{"compound": "NiRu5Al6", "space_group": "Immm", "method": "DFT (r2SCAN)", "average volume of nickel atoms by Bader partitioning [Å^3]": 15.4, "average volume of ruthenium atoms by Bader partitioning [Å^3]": 22.1, "average volume of aluminum atoms by Bader partitioning [Å^3]": 5.1}
{"compound": "Tl₃NaSb₂Te₆", "space_group": "C2/m", "method": "r2SCAN+rVV10", "mean atoms-in-molecules (AIM) charge on Na [e]": 0.83, "mean atoms-in-molecules (AIM) charge on Tl [e]": 0.44, "mean atoms-in-molecules (AIM) charge on Sb [e]": 0.63, "mean atoms-in-molecules (AIM) charge on Te [e]": -0.57}